Formula  Space group  System  Functional  Remark  Electron effective mass [electron masses]
GaScAu₂S₄  P-3m1  -  DFT-PBE  -  0.19
Ag₃NaI₄  P-43m  -1.5% (001) biaxial strain  GFN1-xTB (tight binding)  -  0.27
TiAl₂PbO₆  I-42m  external pressure of 10 GPa  DFT-PBE  -  1.42
HfTiO4  P-3m1  on the lattice of HfSiO4  DFT-PBE  -  1.05
tetragonal BaO₂  I4/mmm  uniaxial [110] strain of +3%  DFT-r2SCAN  -  0.58
W2SSeTe2  P3m1  -  GLLB-SC  doubtful  0.57
Al₃ScO₆  Cm  using the GaAl₃O₆ cell parameters  DFT-PBEsol  -  0.45
ordered Sn₀.₅Si₀.₅O₂  I4₁md  -  DFT-PBEsol  -  0.28
BaSnN2C2S2Cl2  Pm  +1.6% biaxial strain in the (001) plane  DFT-PBEsol  -  0.87
In3Se2S  Cm  -  PBE+D3(BJ)  -  0.09
Hg₃K₂Ge₂Se₈  C2  -  DFT-PBE  -  0.31
Pb₃F₅I  Cmc2₁  -  DFT-r2SCAN  doubtful  0.90
CdHgZnS3  Imm2  -  AM05  -  0.10
BaSrHfTiO6  Pmmm  +0.75% uniaxial strain along [001]  DFT-PBEsol  -  0.65
LiBSiO₄  I-4  using the LiBGeO₄ cell parameters  DFT-r2SCAN  -  0.55
ordered AgTa₀.₅Nb₀.₅O₃  R3  +2.4% (11-20) biaxial strain  DFT-r2SCAN  doubtful  0.70